First-principles data

r2SCAN+rVV10 predicts that CsCuZnAl4Ge4S12 (space group No. 82) has a heat of formation of -0.90 eV atom⁻¹.
HSE06+D3 gives BiCuOI2 (space group P4/nmm) a heat of formation of -0.70 eV atom⁻¹.
HSE06 with spin-orbit coupling where it matters, averaged at 300 K, over all directions predicts that TmAgSe2 (space group No. 19) (remark: without spin-orbit coupling) has an avg. m_h* at the HSE06 level of 0.55 mₑ.
r2SCAN predicts that the (100) NiB surface (space group No. 62) (non-spin-polarized) has a surface formation energy of 1.96 J/m2.
r2SCAN+rVV10 gives Cs2Te2 (space group No. 64) an average volume per atom of 48.4 A^3/atom.
HSE06 predicts that Os2TiGe (space group Fm-3m) has a calculated E_g of 0.57 eV.
r2SCAN gives LuNi3Rh3As4 (space group No. 187) a magnetic moment per atom of 0.00 μB/atom.
r2SCAN+rVV10 predicts that RbTlIn2Te4 (space group No. 124) has a magnetic moment per atom of 0.00 μB/atom.
r2SCAN gives CoGaO3 (space group No. 12) a magnetic moment per atom of 0.00 μB/atom.
r2SCAN+rVV10 gives Hf2CBi2 (space group No. 166) a heat of formation of -0.65 eV atom⁻¹.
r2SCAN+U predicts that CaCo7F16 (space group No. 97) has a magnetic moment per atom of 0.12 μB/atom.
r2SCAN predicts that the (310) Ti2Ir2PtZn surface (space group No. 12) has a surface formation energy of 1.99 J/m2.
r2SCAN predicts that ThRu3 (space group No. 166) has a heat of formation of -0.18 eV atom⁻¹.
r2SCAN gives VTcC (space group No. 29) a density of 7.98 g/cc, a cohesive energy E_c of 6.51 eV atom⁻¹ and a Fermi-level density of states of 0.614 per eV per atom.
r2SCAN+U predicts that KCu3Ni3Ga(P2O7)4 (space group No. 3) has a density of 4.06 g/cc and a decomposition energy (negative if stable) of 44 meV atom⁻¹.
r2SCAN gives LaTiTaO6 (space group No. 162) a heat of formation of -3.42 eV atom⁻¹.